At the LDA level, Pt2S2SeTe (P1) (P1 order with 50% unlike pairs) (remark: doubtful: it includes the strain energy of another functional's geometry) shows a ΔE relative to the Cm ordered structure (46% unlike pairs) of 9.456 meV atom⁻¹.

At the r2SCAN level, triclinic SrMg3PbN4 (No. 1) (Cm ordering, 36% unlike pairs) (remark: doubtful: a label or description may not fit the structure that was computed) shows a ΔE relative to the Cm ordered structure (46% unlike pairs) of -0.004 meV atom⁻¹.